At the DD-r2SCANH level, Cs2Na2CdP2 (space group R-3m) shows a computed bandgap of 1.96 eV.
At the HSE06 hybrid DFT level, HfNi3 (space group Pm-3m) shows a bulk modulus K of 193 GPa.
According to HSE06 hybrid DFT, trigonal AlAsGaSb (space group P3m1) has a computed bandgap of 0.91 eV.
At the r2SCAN meta-GGA level, orthorhombic GeHfO8Si2 (space group Immm) shows an E_form of -2.68 eV atom⁻¹.
At the GAM level, hexagonal AlGaY (space group P-6m2) (remark: doubtful: it relaxed to a cell whose proportions differ from the given one's by over 8%; without LO-TO splitting) shows a highest-frequency Γ mode without LO–TO splitting of 349 1/cm.
According to PET-OMat-S (machine-learned potential), hexagonal N3NbTa2 (space group P-62c) has an atomic volume of 11.6 A^3/atom.
At the r2SCAN+SOC level, orthorhombic MnNi5 (space group Cmmm) shows a computed bandgap of 0.00 eV.
According to PET-OMat-S (machine-learned potential), cubic Fe5Hf (space group F-43m) (at 5 GPa) has a lowest ω_opt(Γ) (< 0 if imaginary) of 158.4 1/cm.
According to r2SCAN+D3(BJ), Sb2S3 (space group P21/c) has a lowest ω_opt(Γ) (< 0 if imaginary) of 28.58 1/cm.
According to HSE03, monoclinic Cd3K6O (space group C2/m) has a computed bandgap of 0.00 eV.
According to r2SCAN meta-GGA, rhombohedral Ba3La4Se9 (space group R3) has an atomic volume of 36.2 A^3/atom.
At the vdW-DF3-opt1 level, monoclinic BeMgSe2 (space group Cm) (remark: doubtful: it includes the strain energy of another functional's geometry) shows an E_form of -1.01 eV atom⁻¹.
According to DFT (PBEsol), rhombohedral Ge8S3SeTe4 (space group R-3m) has a Voigt–Reuss–Hill shear modulus of 44.81 GPa, a Young's modulus (Voigt–Reuss–Hill average) of 108.3 GPa, an elastic stiffness c11 of 119.6 GPa, an elastic stiffness c12 of 27.85 GPa, an elastic stiffness c13 of 41.62 GPa and an elastic stiffness c33 of 96.49 GPa.
At the DFT (PBEsol) level, Zn3S2Te (space group P3m1) shows a lowest ω_opt(Γ) (< 0 if imaginary) of 44.19 1/cm, a directionally averaged lattice thermal conductivity κL at 300 K of 10.09 W/(m K), a κL (⊥ c, 300 K) of 10.79 W/(m K), a lattice thermal conductivity in the c direction at 300 K of 8.676 W/(m K) and an average lattice thermal conductivity of the isotopically pure crystal at 300 K of 10.52 W/(m K).
According to SevenNet-l3i5 (machine-learned potential), orthorhombic Ge2Si4Ti3 (space group C222) has an E_form of -0.53 eV atom⁻¹.
According to DFT (PBEsol), orthorhombic Ge3Sn2 (space group Imma) has a bulk modulus K of 54 GPa.